Simulation summary

According to r2SCAN+D3(BJ)-ATM, RbHS in P21/m (-0.75% biaxial strain in the (010) plane) has an E(ε) − E(0) of 0.206 meV per atom and a mean in-plane normal stress in the tension-positive convention of -0.177 GPa. According to HSE06+D3(BJ), trigonal S2 Se1 Sn2 Te1 in P3m1 (remark: without LO-TO splitting) has a top zone-centre optical mode of 330 1/cm. According to r²SCAN, Ag2HgSnS3Se in Cm has a min. optical phonon freq. at Γ (imag. as negative) of 19.88 1/cm. At the HISS level, trigonal Mo4 Nb2 W3 in P-3m1 ((0001) in-plane biaxial strain of -0.5%) shows an average volume per atom of 15.8 Å³ per atom.